According to PBEsol, Cr3 Fe2 Mo1 (space group Amm2, orthorhombic) has a mean distance from Mo to its 8 nearest neighbours of 2.510 Å. According to r2SCAN, Al1 Mo4 W1 (space group C2/m, monoclinic) has a mean distance from Mo to its 8 nearest neighbours of 2.709 Å and a mean distance from W to its 8 nearest neighbours of 2.732 Å. According to r2SCAN, Al4 Cr1 Mo1 Ru6 (space group Amm2, orthorhombic) has a mean distance from Mo to its 8 nearest neighbours of 2.603 Å. According to r2SCAN, Mo5 Ta1 W3 (space group Imm2, orthorhombic) has a mean distance from Mo to its 8 nearest neighbours of 2.746 Å. At the r2SCAN level, Cr4 Mo1 V4 (space group Cm, monoclinic) shows a mean distance from Mo to its 8 nearest neighbours of 2.554 Å and a mean distance from Cr to its 8 nearest neighbours of 2.518 Å. According to PBEsol, CrMo3Fe2 (space group Amm2) has a mean distance from Mo to its 8 nearest neighbours of 2.599 Å.